Simulation summary

Formula & Symmetry & System & Method & Remark & Result \\
\hline
molybdenum disilicide & I4/mmm & self-supporting film (orientation (110), thickness 1.13 nm), 5 atomic planes, ordered array of 5.6 Cl adatoms per nm² on the upper surface & r2SCAN meta-GGA & this method missed its lab check on elements' work functions & average work function of the top and bottom surfaces 5.14 eV \\
MoP & P-6m2 & free-standing 2.05 nm diameter [0001] nanowire, 73 atoms per repeat, as Mo37P36 & PBEsol on rescaled r2SCAN geometries & this method missed its lab check on elements' work functions & WF 4.52 eV \\
ditantalum silicide & I4/mcm & free-standing wire, 0.65 nm across and running along [110],, 18-atom Ta$_{12}$Si$_6$ repeat unit & r2SCAN meta-GGA & this method missed its lab check on elements' work functions; magnetic here, unlike the bulk, perhaps spuriously; counted from a Fermi level inside its gap & WF 3.79 eV \\
adlayer of MeCp on Si-terminated HfSi(210) (axes b < c < a) & - & periodic surface cell of 2.14 square nanometres & rev-vdW-DF2 & a forced packing, past saturation & surface work function at 4.2 adsorbates/nm² 4.07 eV; Bader net charge per adsorbed species (mean) at 4.2/nm² -0.55 e \\
Sc-Al compound ScAl & Pm$\bar{3}$m & self-supporting film (orientation (110), thickness 1.91 nm), thickness of 8 atomic planes & RPBE on rescaled r2SCAN geometries & this method missed its lab check on elements' work functions & WF 3.47 eV \\
Ni & Fm-3m & free-standing 2.2 nm thick (111) film, 11 atomic layers & DFT (PBEsol) & this method missed its lab check on elements' work functions & WF 5.22 eV \\
bare Ir(100) following sulfur adsorption, 13.6 × 10¹⁴ cm⁻² S added & - & in-plane supercell area: 1.18 nm2 & rev-vdW-DF2//r2SCAN+rVV10 & a rebuilt layer, which a real surface needn't reach; r2SCAN+rVV10 missed its lab check on level shifts & φ 5.33 eV; work-function difference, modified minus unmodified surface -0.48 eV \\
iridium monosilicide & Pnma & free-standing wire, 0.86 nm across and running along [001],, 26-atom Ir$_{13}$Si$_{13}$ repeat unit & r2SCAN meta-GGA & this method missed its lab check on elements' work functions & WF 4.83 eV \\
bare Au(100) following hydrogen adsorption, 8.9 × 10¹⁴ cm⁻² H added & - & in-plane supercell area: 1.34 nm2 & r2SCAN+rVV10 & this method missed its lab check on level shifts & φ 5.19 eV; work-function difference, modified minus unmodified surface 0.06 eV \\
OsAl & Pm-3m & free-standing 1.82 nm thick (111) film, 21 atomic layers, both faces Al-terminated & r2SCAN meta-GGA & this method missed its lab check on elements' work functions & WF 4.82 eV \\
osmium monosilicide & Pm$\bar{3}$m & self-supporting film (orientation (110), thickness 2.91 nm), thickness of 14 atomic planes & RPBE on rescaled r2SCAN geometries & this method missed its lab check on elements' work functions & WF 4.92 eV \\
diplatinum silicide & I4/mmm & self-supporting film (orientation (112), thickness 1.43 nm), thickness of 7 atomic planes & RPBE on rescaled r2SCAN geometries & this method missed its lab check on elements' work functions & WF 5.10 eV \\
an adlayer of HfCp on Hf/N-terminated HfN(100) & - & 1.54 nm² cell & rev-vdW-DF2 & - & surface work function at 0.6 adsorbates/nm² 3.29 eV; Bader net charge per adsorbed species (mean) at 0.6/nm² 0.21 e; surface work function at 2.6 adsorbates/nm² 3.20 eV; Bader net charge per adsorbed species (mean) at 2.6/nm² 0.14 e; surface work function at 3.9 adsorbates/nm² 2.99 eV; Bader net charge per adsorbed species (mean) at 3.9/nm² 0.09 e \\
niobium arsenide & I4$_1$md & self-supporting film (orientation (112), thickness 0.68 nm), asymmetric slab of 6 atomic layers, ordered N adlayer (3.2 atoms/nm²) on the Nb-terminated top surface & PBEsol on rescaled r2SCAN geometries & this method missed its lab check on elements' work functions & average work function of the top and bottom surfaces 4.72 eV \\
ZrSi2 & Cmcm & free-standing 0.59 nm diameter [100] nanowire, 6 atoms per repeat, as Zr2Si4 & r2SCAN meta-GGA & this method missed its lab check on elements' work functions; magnetic here, unlike the bulk, perhaps spuriously & WF 3.80 eV \\
an adlayer of CN on Al-terminated Ni2Al3(10-11) & - & 1.21 nm² cell & rev-vdW-DF2 & - & surface work function at 0.8 adsorbates/nm² 4.03 eV; Bader net charge per adsorbed species (mean) at 0.8/nm² -2.40 e; surface work function at 4.1 adsorbates/nm² 4.88 eV; Bader net charge per adsorbed species (mean) at 4.1/nm² -1.54 e; surface work function at 5.8 adsorbates/nm² 5.24 eV; Bader net charge per adsorbed species (mean) at 5.8/nm² -1.53 e \\
ditungsten nitride & I4$_1$/amd & free-standing wire, 0.59 nm across and running along [001],, 18-atom W$_{12}$N$_6$ repeat unit & PBEsol on rescaled r2SCAN geometries & this method missed its lab check on elements' work functions & WF 3.82 eV \\
an adlayer of atomic Rh on Rh(100) & - & 1.16 nm² cell & rev-vdW-DF2 & at best metastable in rev-vdW-DF2; lies above a mixture of thinner and denser layers in rev-vdW-DF2 & surface work function at 15.5 adsorbates/nm² 5.35 eV; Bader net charge per adsorbed species (mean) at 15.5/nm² -0.04 e \\
bare W(110) following nitrogen adsorption, 3.5 × 10¹⁴ cm⁻² N added & - & in-plane supercell area: 0.85 nm2 & RPBE//r2SCAN+rVV10 & r2SCAN+rVV10 missed its lab check on level shifts & φ 4.84 eV; work-function difference, modified minus unmodified surface 0.20 eV \\
Ru & P63/mmc & free-standing 0.68 nm thick (11-20) film, 5 atomic layers, with 5 N atoms/nm² adsorbed in an ordered layer on the top face & r2SCAN meta-GGA & this method missed its lab check on elements' work functions; magnetic here, unlike the bulk, perhaps spuriously & average work function of the top and bottom surfaces 4.71 eV \\
cobalt aluminide & Pm$\bar{3}$m & free-standing wire, 1.91 nm across and running along [110],, 102-atom Al$_{51}$Co$_{51}$ repeat unit & DFT (PBEsol) & this method missed its lab check on elements' work functions & WF 4.38 eV \\
osmium & P6$_3$/mmc & self-supporting film (orientation (0001), thickness 1.08 nm), 5 atomic planes, ordered array of 7.7 H adatoms per nm² on the upper surface & r2SCAN meta-GGA & this method missed its lab check on elements' work functions & average work function of the top and bottom surfaces 5.20 eV \\
a rearranged form of bare C54-TiSi2(001), after adsorbing 7.7 Br per nm² & - & 1.57 nm² cell & RPBE//r2SCAN+rVV10 & a rebuilt layer, which a real surface needn't reach & φ 5.13 eV; work-function difference, modified minus unmodified surface 0.83 eV \\
zirconium nitride & Fm$\bar{3}$m & self-supporting film (orientation (110), thickness 1.13 nm), thickness of 7 atomic planes & PBEsol on rescaled r2SCAN geometries & this method missed its lab check on elements' work functions & WF 3.27 eV \\
TaP & I41md & free-standing 1.14 nm thick (001) film, 8 atomic layers, unlike faces with the top one Ta-terminated, with 9 N atoms/nm² adsorbed in an ordered layer on the top face & r2SCAN meta-GGA & this method missed its lab check on elements' work functions & average work function of the top and bottom surfaces 6.33 eV \\
TaC & Fm-3m & free-standing 0.42 nm diameter [110] nanowire, 4 atoms per repeat, as Ta2C2 & RPBE on rescaled r2SCAN geometries & this method missed its lab check on elements' work functions & WF 4.09 eV \\
platinum dialuminide & Fm$\bar{3}$m & free-standing wire, 0.82 nm across and running along [100],, 18-atom Al$_{12}$Pt$_6$ repeat unit & RPBE on rescaled r2SCAN geometries & this method missed its lab check on elements' work functions & WF 4.17 eV \\
TaAs & I41md & free-standing 0.59 nm thick (001) film, 4 atomic layers, unlike faces with the top one Ta-terminated, with 8.4 O atoms/nm² adsorbed in an ordered layer on the top face & PBEsol on rescaled r2SCAN geometries & this method missed its lab check on elements' work functions & average work function of the top and bottom surfaces 5.10 eV \\
tantalum & Im$\bar{3}$m & self-supporting film (orientation (111), thickness 2.96 nm), thickness of 31 atomic planes & PBEsol on rescaled r2SCAN geometries & this method missed its lab check on elements' work functions & WF 3.90 eV \\
TaSi2 & P6222 & free-standing 1.09 nm thick (0001) film, 5 atomic layers & PBEsol on rescaled r2SCAN geometries & this method missed its lab check on elements' work functions & WF 4.26 eV \\
adlayer of MoCp on Si-terminated Mo5Si3(110) & - & periodic surface cell of 1.01 square nanometres & rev-vdW-DF2 & - & surface work function at 4.0 adsorbates/nm² 3.52 eV; Bader net charge per adsorbed species (mean) at 4.0/nm² 0.11 e \\
adsorbed OH layer on ZrAl$_3$(110) (D0₂₃ structure, Al-terminated) & - & periodic surface cell of 1.47 square nanometres & rev-vdW-DF2 & the surface itself rearranges; at best metastable in rev-vdW-DF2; lies above a mixture of thinner and denser layers in rev-vdW-DF2; may be far too high, as forms that rebuild the surface were set aside & surface work function at 18.4 adsorbates/nm² 2.44 eV \\